DFT results

Task: estimate the PET-MAD-S 1.6 (machine-learned potential) result for Cd₃Mg₃S₈Se₄Zn₆ (space group Cm, No. 8).
Answer: compression modulus 61 GPa

Task: estimate the PBEsol result for the (100) BiCuOTe surface (space group P4/nmm, No. 129) (4.0 Å thin film) (remark: doubtful).
Answer: D(E) averaged from about 0.2 eV below to about 0.2 eV above EF 0.128 states/eV per atom